surface Co(CH2CHCH2)(CO)3 splitting into Co(CH2CHCH2)(CO)2 and CO, all adsorbed, on Co/Si-terminated CoSi(100) precovered with 2.6 CH2CHCH2 per nm², slab cell with a surface area of 1.56 nm²
functional: rev-vdW-DF2
remark: the barrier may be too high, as the path starts above the reactants' lowest state
Co-C distance in the transition state (breaking bond): 2.84 Å
magnitude of the transition state's imaginary frequency (rigid slab): 197 cm-1
net Bader charge on the adsorbate in the transition state: -1.27 e
zero-point correction to the forward barrier: -0.05 eV